Simulation summary

HfN<sub>2</sub>W (P-6m2, No. 187), uniaxially strained by -2.4% along [0001]
functional: DFT (PBE)
computed band gap E<sub>g</sub>: 0.00 eV